First-principles data

formula & system & functional & remark & result \\
\hline
amorphous InGaZnO4 (cooled at 270 K/ps) & Ga atom (bonded to 4 O; 3.86 Å from the defect) at interstitial H (charge +1; as a hydroxyl; nearest metals Zn at 2.3 Å, Zn at 2.4 Å, Ga at 2.5 Å, Ga at 2.8 Å and In at 3.2 Å) & HSE06 on r²SCAN geometries & such values missed their lab check; a learned potential made the glass & C_Q(⁷¹Ga) 11.9 MHz \\
formation of Hacac* and Ru(acac)* from Ru(acac)2* and H* on Ru(0001) & Hacac: acetylacetone (enol), acac: acetylacetonate & rev-vdW-DF2 & this method missed its lab check; the saddle is only one stage's, and another may be higher; DFT didn't follow the whole path & barrier height from the separately adsorbed reactants 1.95 eV \\
clean Si(100)-p(2×2) surface with asymmetric dimers & Cl atom (in Cl2Hf; bonded to Hf; one of 2 alike) of reacted HfCl4 (split into Cl2Hf (on Si) and 2 × Cl (on Si)), adsorbed at an areal density of 0.85/nm² & HSE06 ΔSCF on r²SCAN+rVV10 geometries & its lab check passed, but had no case like this; other products may be lower & Cl 2p3/2 XPS binding energy referred to the vacuum level of the surface before adsorption and calibrated to a single measured peak 204.09 eV \\
amorphous SiO$_2$ network & reaction Si-O + HBr → Si-Br + H-O of one molecule with one Si-O bond, before reaction, molecule adjacent to a single bond of length 1.64 Å selected for low TS energy, target Si bound to 4 O, departing O bound to 2 Si with a bond angle of 128° & r²SCAN+rVV10 & a learned potential made the glass & QTAIM charge of the attacked Si center 3.26 e; leaving O Bader charge -1.63 e; Bader charge q of the Br from the incoming molecule -0.12 e; net Bader charge on the transferring H 0.16 e \\